crystal & symmetry & case & theory & remark & electron affinity [eV] & lab value \\
\hline
ordered AlP$_{0.5}$Sb$_{0.5}$ & R3m & (11-20)-oriented surface, 10.3 Å film & PBE & - & 4.40 & - \\
ordered In$_{0.5}$Ga$_{0.5}$N & Pmn2$_1$ & (100)-oriented surface, 10.2 Å film & PBEsol & - & 4.78 & - \\
hexagonal diamond Si & - & (10-10)-oriented surface, 6.6 Å film, hydrogen-capped & PBEsol & - & 3.69 & - \\
MoReS2Te2 & Imm2 & (110) surface, 10.0 Å film & PBEsol & - & 4.56 & - \\
BaF$_2$I$_2$Sr & P2$_1$/m & (010)-oriented surface, 9.1 Å film & HSE06@PBE & - & 1.47 & - \\
β-BiKS$_2$ & - & (11-20)-oriented surface, 6.2 Å film & r2SCAN & - & 3.34 & - \\
In3AsSb2 & Imm2 & (100) surface, 9.2 Å film & PBE & - & 3.95 & - \\
zinc blende GaP & - & (110)-oriented surface, 9.6 Å film & PBEsol+D3(BJ) & - & 4.49 & electron affinity = 3.45 eV (single crystal, (110) face, cleaved surface, approximate preliminary value, photoemission) \\
PbSSnTe & R3m & (11-20)-oriented surface, 8.8 Å film & LDA & - & 4.04 & - \\
BN & P-6m2 & nanosheet, 3 layers & LDA & - & 1.76 & BN (cubic, F-43m): electron affinity = -0.3 eV \\
1T-HfS$_2$ & - & nanosheet, 3 layers & PBEsol & - & 5.31 & - \\
SnO & Pmn21 & sheet, 1 layer & rev-vdW-DF2 & - & 3.03 & SnO (P4/nmm): electron affinity = 3.8 eV (printed film about 4 nm thick, UPS) \\
zinc-blende InSb & F-43m & (110) surface, 14.1 Å film & PBE+D3(BJ) & - & 4.11 & electron affinity = 4.59 eV (single crystal, (110) face, photoelectric threshold minus gap) \\
CdSb & Pbca & (010)-oriented surface, 12.2 Å film & r2SCAN & - & 3.88 & - \\
S$_3$TaTl & Pnma & (010)-oriented surface, 5.3 Å film & PBE & - & 4.92 & - \\
BaTe & - & (110) surface slab, about 10 Å thick, with Pb for the outermost Ba & HSE06@PBE & - & 4.36 & - \\
CdSSeZn & R3m & (11-20)-oriented surface, 4.1 Å film & PBEsol & - & 3.67 & - \\
In$_4$S$_2$SeTe & Pm & nanosheet, 1 layer & r²SCAN+D3(BJ) & doubtful & 4.42 & - \\
α-PbO2-type O$_2$Ti & - & (001)-oriented surface, 12.2 Å film & HSE06 & - & 3.93 & O2Ti (phase not stated): electron affinity = 4.1 eV \\
ordered Cd$_{0.5}$Zn$_{0.5}$Te & R3m & (11-20)-oriented surface, 6.6 Å film & PBEsol+D3(BJ) & - & 3.59 & - \\
ordered InBr$_{0.5}$I$_{0.5}$ & Amm2 & nanosheet, 3 layers & rVV10 & doubtful & 3.56 & - \\
GaTe & R3m & nanosheet, 4 layers & SCAN & doubtful & 4.22 & - \\
BiSbTe$_3$ & R3m & nanosheet, 1 layer & LDA & doubtful & 4.51 & - \\
RbAlO2 & Pna21 & (010) surface, 11.9 Å film & PBEsol & - & 1.77 & - \\